{"compound": "Sn-doped Si₃Ge (P-4m2, 0.521% of Si sites substituted, 1.9×10²⁰ cm⁻³)", "system": "chemically ordered alloy, supercell of neutral dopants, mm2 dopant site with 2 Si and 2 Ge nearest neighbors, lattice constants from undoped r2SCAN, SOC not included", "method": "LAK on r2SCAN geometries", "remark": "not checked against measurements; another form is close in energy, and other methods may prefer it", "band velocity relative to the undoped band's (corrected for the array's band folding, conduction band, at the level that one electron per dopant would reach)": 1, "spectral weight kept by the unfolded band (conduction band, at the level that one electron per dopant would reach) [%]": 100, "share of the band on Sn (conduction band, at the level that one electron per dopant would reach) [%]": 0.5, "share of the band on the replaced atom before doping (conduction band, at the level that one electron per dopant would reach) [%]": 0.4}
{"compound": "P-doped ZnO (P63mc, 1.39% of Zn sites substituted, 5.9×10²⁰ cm⁻³)", "system": "periodic doping, neutral charge state, lattice vectors held at pristine r2SCAN values, 3m symmetry at the dopant, SOC off", "method": "TASK on r2SCAN geometries", "remark": "not checked against measurements", "band velocity relative to the undoped band's (corrected for the array's band folding, at the Fermi surface)": 0.99, "spectral weight kept by the unfolded band (at the Fermi surface) [%]": 94, "share of the band on P (at the Fermi surface) [%]": 0.4, "share of the band on the replaced atom before doping (at the Fermi surface) [%]": 0.6}
{"compound": "Cd-doped GaAlAs₂ (P-4m2, 3.12% of Ga sites substituted, 3.4×10²⁰ cm⁻³)", "system": "ordered alloy phase, periodic dopants in the neutral charge state, undoped r2SCAN lattice vectors, spin-orbit effects omitted", "method": "LAK on r2SCAN geometries", "remark": "not checked against measurements", "band velocity relative to the undoped band's (corrected for the array's band folding, at the Fermi surface)": 0.88, "spectral weight kept by the unfolded band (at the Fermi surface) [%]": 75, "share of the band on Cd (at the Fermi surface) [%]": 4.7, "share of the band on the replaced atom before doping (at the Fermi surface) [%]": 0.5}
{"compound": "2H-stacked MoSe₂ (P63/mmc) in which oxygen substitutes for 2.08% of the selenium atoms (impurity density 6.7×10²⁰ cm⁻³)", "system": "bulk layered material, ordered neutral dopants, lattice constants fixed at pristine r2SCAN+rVV10 values, SOC neglected", "method": "LAK on r2SCAN+rVV10 geometries", "remark": "not checked against measurements", "band velocity relative to the undoped band's (corrected for the array's band folding, conduction band, at the level that one electron per dopant would reach)": 0.92, "spectral weight kept by the unfolded band (conduction band, at the level that one electron per dopant would reach) [%]": 87, "share of the band on O (conduction band, at the level that one electron per dopant would reach) [%]": 0.6, "share of the band on the replaced atom before doping (conduction band, at the level that one electron per dopant would reach) [%]": 0.5}
{"compound": "InSb (F-43m) with Ge on 6.25% of the Sb sites (9.0×10²⁰ cm⁻³)", "system": "periodic array of neutral dopants, at the undoped r2SCAN+rVV10 lattice, no spin-orbit coupling", "method": "r2SCAN", "remark": "not checked against measurements", "band velocity relative to the undoped band's (corrected for the array's band folding, at the Fermi surface)": 1.01, "spectral weight kept by the unfolded band (at the Fermi surface) [%]": 94, "share of the band on Ge (at the Fermi surface) [%]": 5.7, "share of the band on the replaced atom before doping (at the Fermi surface) [%]": 4.9}
{"compound": "cubic SrTiO3 (Pm-3m) with Zr on 3.7% of the Ti sites (6.2×10²⁰ cm⁻³)", "system": "periodic array of neutral dopants, at the undoped r2SCAN lattice, no spin-orbit coupling", "method": "LAK on r2SCAN geometries", "remark": "not checked against measurements; forms that distort the whole host were lower", "band velocity relative to the undoped band's (corrected for the array's band folding, conduction band, at the level that one electron per dopant would reach)": 1.01, "spectral weight kept by the unfolded band (conduction band, at the level that one electron per dopant would reach) [%]": 83, "share of the band on Zr (conduction band, at the level that one electron per dopant would reach) [%]": 0.2, "share of the band on the replaced atom before doping (conduction band, at the level that one electron per dopant would reach) [%]": 3.6}
{"compound": "Lu-doped β-Ga₂O₃ (C2/m, 1.67% of Ga sites substituted, 6.3×10²⁰ cm⁻³)", "system": "periodic supercell, dopant charge state q = 0, site next to 6 O, undoped r2SCAN cell parameters, SOC not included", "method": "TASK on r2SCAN geometries", "remark": "not checked against measurements", "band velocity relative to the undoped band's (corrected for the array's band folding, conduction band, at the level that one electron per dopant would reach)": 0.99, "spectral weight kept by the unfolded band (conduction band, at the level that one electron per dopant would reach) [%]": 98, "share of the band on Lu (conduction band, at the level that one electron per dopant would reach) [%]": 0.3, "share of the band on the replaced atom before doping (conduction band, at the level that one electron per dopant would reach) [%]": 0.9}
{"compound": "heavily lead-doped 3C-SiC (F-43m, doping concentration 3.0×10²¹ cm⁻³, 6.25% C-site substitution)", "system": "periodically repeated neutral dopants, lattice constants fixed at the undoped r2SCAN values, no SOC", "method": "HSE06 on r2SCAN geometries", "remark": "not checked against measurements; the doped cell is a semimetal", "band velocity relative to the undoped band's (corrected for the array's band folding, conduction band, at the level that one electron per dopant would reach)": 1.04, "spectral weight kept by the unfolded band (conduction band, at the level that one electron per dopant would reach) [%]": 73, "share of the band on Pb (conduction band, at the level that one electron per dopant would reach) [%]": 10, "share of the band on the replaced atom before doping (conduction band, at the level that one electron per dopant would reach) [%]": 1.5}
{"compound": "Pmc21 MgZnO₂ doped with 1.3×10^21 cm^-3 Ge on Zn sites (6.25% substitution)", "system": "ordered alloy, neutral dopant supercell, cell not relaxed after doping (undoped r2SCAN lattice), m site, no spin-orbit", "method": "LAK on r2SCAN geometries", "remark": "not checked against measurements; another form is close in energy, and other methods may prefer it", "band velocity relative to the undoped band's (corrected for the array's band folding, conduction band, at the level that one electron per dopant would reach)": 0.93, "spectral weight kept by the unfolded band (conduction band, at the level that one electron per dopant would reach) [%]": 79, "share of the band on Ge (conduction band, at the level that one electron per dopant would reach) [%]": 3.7, "share of the band on the replaced atom before doping (conduction band, at the level that one electron per dopant would reach) [%]": 2.0}
{"compound": "fluorine-doped c-SrTiO₃ (Pm-3m) (F on 2.08% of O sites, 1.0×10²¹ F atoms per cm³)", "system": "periodically repeated neutral dopants, lattice constants fixed at the undoped r2SCAN values, no SOC", "method": "HSE06 on r2SCAN geometries", "remark": "not checked against measurements; forms that distort the whole host were lower", "band velocity relative to the undoped band's (corrected for the array's band folding, at the Fermi surface)": 0.99, "spectral weight kept by the unfolded band (at the Fermi surface) [%]": 98, "share of the band on F (at the Fermi surface) [%]": 0.0, "share of the band on the replaced atom before doping (at the Fermi surface) [%]": 0.0}
{"compound": "heavily doped GaAs (F-43m) with 3.12% substitution of Ga by Hf ([Hf] = 6.9×10²⁰ cm⁻³)", "system": "periodically repeated neutral dopants, lattice constants fixed at the undoped r2SCAN values, no SOC", "method": "TASK on r2SCAN geometries", "remark": "not checked against measurements", "band velocity relative to the undoped band's (corrected for the array's band folding, conduction band, at the level that one electron per dopant would reach)": 0.89, "spectral weight kept by the unfolded band (conduction band, at the level that one electron per dopant would reach) [%]": 86, "share of the band on Hf (conduction band, at the level that one electron per dopant would reach) [%]": 4.7, "share of the band on the replaced atom before doping (conduction band, at the level that one electron per dopant would reach) [%]": 1.9}
{"compound": "heavily doped AlAs (F-43m) with 3.12% substitution of As by Te ([Te] = 6.8×10²⁰ cm⁻³)", "system": "periodically repeated neutral dopants, lattice constants fixed at the undoped r2SCAN values, no SOC", "method": "r2SCAN", "remark": "not checked against measurements", "band velocity relative to the undoped band's (corrected for the array's band folding, at the Fermi surface)": 1.01, "spectral weight kept by the unfolded band (at the Fermi surface) [%]": 95, "share of the band on Te (at the Fermi surface) [%]": 3.2, "share of the band on the replaced atom before doping (at the Fermi surface) [%]": 1.3}